formula, symmetry, theory, remark, ΔEf [eV per atom], measured
Cs2CaI4, I4/mmm, PBEsol+SOC, doubtful: it includes the strain energy of another functional's geometry, -1.75, -
Hf4Sb3AsBi4, I4mm, PET-OMat-S (machine-learned potential), -, -0.13, -
Al3BN2As2, P3m1, HSE, -, -0.55, -
Ir4PdPt3, I4/mmm, PET-OMat-S (machine-learned potential), -, 0.11, -
Sr4N2Se, Cmcm, r²SCAN, -, -1.14, -
Ta3CrRu4, Im-3m, r²SCAN, -, -0.33, -
CsTlSe, P4/nmm, GGA-PBEsol, -, -0.71, -
Zn2SeTe, P4/mmm, GGA-PBEsol, -, -0.25, -
Mg2GeZnO4, Pmm2, HSE, doubtful: it includes the strain energy of another functional's geometry, -1.80, -
NaInSeTe, R3m, PET-OMat-S (machine-learned potential), -, -0.65, -
In2Ga5As6Sb, R3m, vdW-DF2, doubtful: it includes the strain energy of another functional's geometry, -0.18, -
SnPb2O4, P1, r²SCAN, doubtful: it includes the strain energy of another functional's geometry, -1.33, -
orthorhombic-I ZrO2, Pbca, MACE-MPA-0 (machine-learned potential), -, -3.51, ZrO2 (phase not stated): formation enthalpy = -1080 kJ/mol (298 K)
NbPtCuAl, F-43m, MS2, doubtful: it includes the strain energy of another functional's geometry, -0.45, -
Sc4TiN4, I4/m, r²SCAN, -, -1.90, -
SnCSi6, Pmm2, MS-B86bl, -, 0.28, -